Computed values

When ZrCp(NMe2)3 adsorbed on hydroxylated hexagonal La2O3(0001), with 10.0 OH per nm² (coverage 0.83 per nm², intact) is calculated with r2SCAN+rVV10 (remark: one of several forms of this termination; the surface is metastable, as it has a lower form), the d_min(Zr_ads-O_surf) is 2.25 Å, the min. d(H···N), H-bond with surface O-H as the donor is 1.77 Å, the largest change in zirconium-carbon bond length on adsorption is 0.158 Å, the largest change in zirconium-nitrogen bond length on adsorption is 0.108 Å and the maximum adsorption-induced C–C bond length change is -0.016 Å.
We ran r2SCAN+rVV10 on Zr(NMe2)4 adsorbed on Si0.5Ge0.5(100), with OH on each dimer's Si and H on its Ge, on alternate sides of the row (undissociated, 0.82 molecules/nm²) (remark: one random arrangement of the alloy; at best metastable, as a reacted form is lower in r2SCAN+rVV10) and found that its d_min(Zr_ads-O_surf) is 2.23 Å, its d_min(N_ads-Si_surf) is 1.89 Å, its largest change in zirconium-nitrogen bond length on adsorption is 0.272 Å and its largest change in carbon-nitrogen bond length on adsorption is 0.038 Å.
When ZrI4 on the (101) face of low-cristobalite SiO2 bearing 4.9 single silanol groups per nm² (undissociated, 0.61 molecules/nm²) is calculated with r2SCAN+rVV10, the d_min(Zr_ads-O_surf) is 2.35 Å, the min. d(H···I), H-bond with surface O-H as the donor is 2.80 Å and the largest change in iodine-zirconium bond length on adsorption is 0.090 Å.
We ran r2SCAN+rVV10 on Zr(NEtMe)4 adsorbed on Mo(110), with half a layer of O in threefold hollows (2×1) (undissociated, 0.55 molecules/nm²) (remark: at best metastable, as a reacted form is lower in r2SCAN+rVV10) and found that its d_min(Zr_ads-O_surf) is 2.28 Å, its d_min(N_ads-Mo_surf) is 2.28 Å, its d_min(H_ads-Mo_surf) is 2.10 Å, its largest change in zirconium-nitrogen bond length on adsorption is 0.304 Å, its largest change in carbon-hydrogen bond length on adsorption is 0.111 Å and its largest change in carbon-nitrogen bond length on adsorption is -0.044 Å.